{"formula": "Mg₃ZnCd₂S₃Se₃", "sg": "#8", "case": "uniaxial strain ε = -1.5% along [010]", "xc": "PET-MAD-S 1.6 (machine-learned potential)", "volume [Å³ per atom]": 25}